DFT results

Compound  Space group  System  Theory  Remark  Result
TiCo3B  Pm-3m  on the lattice of ZrCo3B  r2SCAN+SOC  doubtful  density of states within about 0.2 eV of the Fermi level 0.585 states/eV per atom; largest spin moment on one atom 1.275 μB; largest orbital moment on one atom, in size 0.044 μB
PdTa2  P4/nmm  sheared by +2.25% between the [001] and [100] axes  HSEsol+SOC  -  density of states within about 0.2 eV of the Fermi level 0.642 states/eV per atom; energy relative to the unstrained cell 2.644 meV/atom; shear stress 2.307 GPa
Pt2S2Te4Zr  P3m1  under 0.5 GPa pressure  optB88-vdW  -  density of states within about 0.2 eV of the Fermi level 0.484 states/eV per atom
N4Sc3Zr  Cmmm  -  WC  -  density of states within about 0.2 eV of the Fermi level 0.150 states/eV per atom
OSr3Y  Pm-3m  -  HSE06 hybrid DFT  -  density of states within about 0.2 eV of the Fermi level 0.784 states/eV per atom; shear modulus (Hill average) 12.02 GPa; Young's modulus (Hill average) 31.82 GPa; elastic constant C11 32.97 GPa; elastic constant C12 28.67 GPa; elastic constant C44 30.52 GPa
Ag2Si2Sr  I4/mmm  -  WC  -  density of states within about 0.2 eV of the Fermi level 0.296 states/eV per atom
AuPdSn  I4mm  using the AgAuSn cell parameters  optB88-vdW  -  density of states within about 0.2 eV of the Fermi level 0.429 states/eV per atom
B2Rh3Sc  P6/mmm  -  r2SCAN meta-GGA  -  density of states within about 0.2 eV of the Fermi level 0.393 states/eV per atom
AlGeNi  F-43m  under 16 GPa pressure  HSE06 hybrid DFT  -  density of states within about 0.2 eV of the Fermi level 0.252 states/eV per atom; mean Fermi velocity 11.60 10⁵ m/s
AuCaLi  Imm2  under 3 GPa pressure  DFT (PBEsol)  -  density of states within about 0.2 eV of the Fermi level 0.469 states/eV per atom
BaGe2  R-3m  -  optPBE-vdW  -  density of states within about 0.2 eV of the Fermi level 0.183 states/eV per atom; mean Fermi velocity 4.059 10⁵ m/s
Zr2Ti3Ir  R-3m  -  rSCAN  -  density of states within about 0.2 eV of the Fermi level 1.117 states/eV per atom
BHf3N  R3m  -  HSE06 hybrid DFT  -  density of states within about 0.2 eV of the Fermi level 0.464 states/eV per atom
Co3Al  Fm-3m  -  rev-vdW-DF2  -  density of states within about 0.2 eV of the Fermi level 1.229 states/eV per atom; mean Fermi velocity 2.068 10⁵ m/s; spin polarisation near the Fermi level -63.88 %; largest spin moment on one atom 1.609 μB
AlAsBSb  Pmm2  under uniaxial strain of +4.5% in the [001] direction, other dimensions fixed  DFT-LDA  -  density of states within about 0.2 eV of the Fermi level 0.079 states/eV per atom
BiHfNi  F-43m  -3% equibiaxial strain in (110)  mBEEF  -  density of states within about 0.2 eV of the Fermi level 0.526 states/eV per atom; mean Fermi velocity 5.068 10⁵ m/s; energy relative to the unstrained cell 19.57 meV/atom; mean in-plane stress, positive in tension -5.734 GPa
CaPY2  R-3m  -  r2SCAN meta-GGA  -  density of states within about 0.2 eV of the Fermi level 0.923 states/eV per atom; mean Fermi velocity 2.339 10⁵ m/s; Drude plasma energy (mean over directions) 2.353 eV; Drude plasma energy (in the basal plane) 2.673 eV; Drude plasma energy (along c) 1.523 eV; resistivity times mean free path, ρλ (mean over directions) 26.03 10⁻¹⁶ Ω m²
C2HfNb  Pmmn  -  r2SCAN meta-GGA  -  density of states within about 0.2 eV of the Fermi level 0.292 states/eV per atom
MnSe2Zn  R-3m  -  optPBE-vdW  not the ground state  density of states within about 0.2 eV of the Fermi level 0.258 states/eV per atom; mean Fermi velocity 3.517 10⁵ m/s; spin polarisation near the Fermi level 49.79 %; largest spin moment on one atom 4.261 μB
CuHfIr  Cmcm  -  HSEsol+SOC  -  density of states within about 0.2 eV of the Fermi level 0.447 states/eV per atom
Al4AsSbBi2  P2/m  -  r2SCAN meta-GGA  doubtful  density of states within about 0.2 eV of the Fermi level 0.464 states/eV per atom
Al4RhSi2Sr  P4/mmm  -  r2SCAN meta-GGA  -  density of states within about 0.2 eV of the Fermi level 0.200 states/eV per atom
TiSeTe  P-3m1  -  r2SCAN+D3(BJ)  -  density of states within about 0.2 eV of the Fermi level 0.410 states/eV per atom
NbSi6TaTi  P2  -  HSE06 hybrid DFT  -  density of states within about 0.2 eV of the Fermi level 0.195 states/eV per atom
S2ScZn  R-3m  -  HSE06 hybrid DFT  -  density of states within about 0.2 eV of the Fermi level 0.411 states/eV per atom; mean Fermi velocity 4.046 10⁵ m/s; shear modulus (Hill average) 43.77 GPa; Young's modulus (Hill average) 108.0 GPa; elastic constant C11 136.9 GPa; elastic constant C12 41.90 GPa
AuCu2In  P4/mmm  -  SCAN+rVV10  -  density of states within about 0.2 eV of the Fermi level 0.267 states/eV per atom; mean Fermi velocity 11.35 10⁵ m/s
CCa2CdIr  P4/mmm  using the Ca2IrAgC cell parameters  HSEsol  -  density of states within about 0.2 eV of the Fermi level 0.315 states/eV per atom
Hf3S  R-3c  -  rev-vdW-DF2  -  density of states within about 0.2 eV of the Fermi level 0.676 states/eV per atom
In2La3Zn  P4/mmm  +2.25% equibiaxial strain in (001)  DFT-LDA  -  density of states within about 0.2 eV of the Fermi level 0.879 states/eV per atom; energy relative to the unstrained cell 3.985 meV/atom; mean in-plane stress, positive in tension 1.076 GPa
CuNb  P4/mmm  -  DFT (PBEsol)  -  density of states within about 0.2 eV of the Fermi level 0.809 states/eV per atom; mean Fermi velocity 5.550 10⁵ m/s; shear modulus (Hill average) 60.38 GPa; Young's modulus (Hill average) 163.3 GPa; elastic constant C11 260.8 GPa; elastic constant C12 142.6 GPa
ZrRh2Pd  P4/mmm  on the lattice of TiRh2Pd  r2SCAN-L  -  density of states within about 0.2 eV of the Fermi level 0.889 states/eV per atom; mean Fermi velocity 3.922 10⁵ m/s
AgCaIn2  R3m  -  HSE06 hybrid DFT  -  density of states within about 0.2 eV of the Fermi level 0.308 states/eV per atom; mean Fermi velocity 9.148 10⁵ m/s